DFT results

At the HSE06 (relaxed in HSE06) level, O-vacancy defect in an a-In-Ti-O film composition of In:Ti = 5:1 (atomic) (E$_F$ − E$_{CBM}$ = 0, Δμ = 0 with respect to ½O$_2$) (remark: a learned potential made the glass; not checked against measurements; single trapped electrons weren't searched, and may be lower in hybrids) shows a σ of the defect formation energy E^f over all sampled sites for q = +2 of 0.49 eV.
According to DFT-HSE06, an O vacancy in amorphous InGaZnO4 (cooled at 3 K/ps) (Fermi level at the conduction band minimum, against ½O2) (remark: a learned potential made the glass; not checked against measurements) has a σ of the defect formation energy E^f over all sampled sites for q = +2 of 0.72 eV.
At the DFT-r2SCAN level, interstitial F in amorphous In-Zn oxide (In:Zn = 1:3) (Fermi level at the conduction band minimum, against ½F2) (remark: a learned potential made the glass; not checked against measurements) shows a σ of the defect formation energy E^f over all sampled sites for q = -1 of 0.17 eV.
According to DD-PBE0, the V_O+H complex in a-InLaO with In:La = 5:1 (n-type limit (E$_F$ at the CBM), references ½O$_2$ and ½H$_2$) (remark: a learned potential made the glass; not checked against measurements; some of its traps are shallow in r2SCAN, and may ionise in a larger cell) has a σ of the defect formation energy E^f over all sampled sites for q = -1 of 0.68 eV.
At the DD-PBE0 level, a-In-Sn-Zn-O (In:Sn:Zn = 3:1:2) containing an H_i defect (E$_F$ − E$_{CBM}$ = 0, Δμ = 0 with respect to ½H$_2$) (remark: a learned potential made the glass; not checked against measurements; some of its traps are shallow in r2SCAN, and may ionise in a larger cell) shows a σ of the defect formation energy E^f over all sampled sites for q = -1 of 0.24 eV.
At the DFT-HSE06 level, an O vacancy in amorphous In-Y oxide (In:Y = 5:1) (Fermi level at the conduction band minimum, against ½O2) (remark: a learned potential made the glass; not checked against measurements; some of its traps are shallow in r2SCAN, and may ionise in a larger cell; at some sites another trap is over 1 eV lower) shows a σ of the defect formation energy E^f over all sampled sites for q = 0 of 1 eV.
According to DD-PBE0, Cl on O's site in amorphous Ga-Zn oxide (Ga:Zn = 1:1) (Fermi level at the conduction band minimum, against ½Cl2 and ½O2) (remark: a learned potential made the glass; not checked against measurements; some of its traps are shallow in r2SCAN, and may ionise in a larger cell) has a σ of the defect formation energy E^f over all sampled sites for q = -1 of 0.44 eV.
According to HISS, H at an interstitial site in amorphous In-Sn oxide (In:Sn = 5:1 at. ratio) (E$_F$ − E$_{CBM}$ = 0, Δμ = 0 with respect to ½H$_2$) (remark: a learned potential made the glass; not checked against measurements; some of its traps are shallow in r2SCAN, and may ionise in a larger cell) has a σ of the defect formation energy E^f over all sampled sites for q = -1 of 0.62 eV.